1. hydrogenated amorphous silicon carbonitride (SiCN:H) with 21% H (modelled as Si46N32C26H28), reaction Si-C + NH3 → Si-NH2 + H-C of one molecule with one Si-C bond, at one 1.96 Å bond picked for a low transition state, with the attacked Si bonded to 1 H and 3 C, and the leaving C to 4 Si at angles of 87°, 99° and 117° to the bond: r2SCAN on r2SCAN+rVV10 geometries (remark: barely checked against measurements; the glass is a bond-switching model; other bonds change too; this glass's gap and easiest reactions may be those of defects; probably about 0.2 eV too low, to judge by coupled cluster on molecules; the highest of 2 saddles) E(TS) − E(free molecule) − E(empty glass) 0.55 eV, energy barrier relative to the most stable pre-reaction complex at the bond 0.62 eV
2. amorphous HfO2 with 6.7 OH per nm², reaction [C4H9S]* + HfCp2Me2 → Me* + [C4H9S]Hf(C5H5)2Me (HfCp2Me2 = bis(cyclopentadienyl)dimethylhafnium) at a full inhibitor layer of butanethiol (bound by BuSH + OH* → C4H9S* + H2O; 3.3 per nm²), less one molecule per cell,, 1.19 nm² cell: rev-vdW-DF2//r2SCAN+rVV10 (remark: not checked against measurements; an unconfirmed saddle; one patch of a glass that a learned potential made) ΔETS (vs. separated reactants) 0.52 eV, activation barrier from the adsorbed state 1.26 eV
3. amorphous TiO₂ with 4.1 OH/nm², reaction O-H* + HfCl4 → O-HfCl3* + HCl at a full inhibitor layer of aniline (bound by aniline + OH* → C6H6N* + H2O; 2.7 per nm²), less one molecule per cell,, 1.46 nm² periodic slab model: r2SCAN+rVV10 (remark: not checked against measurements; one patch of a glass that a learned potential made) ΔETS (vs. separated reactants) -1.50 eV, activation barrier from the adsorbed state 0.88 eV, shift of the transition-state energy by the inhibitor, inhibited less uninhibited surface, each at its best site -0.03 eV, reaction energy from the separated reactants to the adsorbed products -1.50 eV, overall energy change of reaction from isolated reactants to isolated products -1.15 eV
4. amorphous InGaZnO4, reaction Ga-O + H2 → Ga-H + H-O of one molecule with one Ga-O bond, at one 2.13 Å bond picked for a low transition state, with the attacked Ga bonded to 5 O, and the leaving O to 2 Zn, 1 In and 1 Ga at angles of 93°, 121° and 129° to the bond: r2SCAN on r2SCAN+rVV10 geometries (remark: barely checked against measurements; a learned potential made the glass; probably about 0.2 eV too low, to judge by coupled cluster on molecules; the search is unsure in glasses with a metal; reducing the cations instead may be far more favourable) E(TS) − E(free molecule) − E(empty glass) 1.14 eV, energy barrier relative to the most stable pre-reaction complex at the bond 0.50 eV